DFT results

formula & symmetry & theory & remark & result \\
\hline
RbPH & P1 & SCAN & - & E$_{form}$ -0.41 eV atom⁻¹ \\
tetragonal YbFeIn$_{5}$ & P4/mmm & MACE-MPA-0 (machine-learned potential) & not the ground state & isotropic shear modulus μ (Hill approximation) 27.14 GPa; VRH-averaged elastic modulus E 69.69 GPa; elastic constant C$_{11}$ 96.06 GPa; elastic constant C$_{12}$ 31.17 GPa; elastic constant C$_{13}$ 41.47 GPa; elastic constant C$_{33}$ 66.67 GPa \\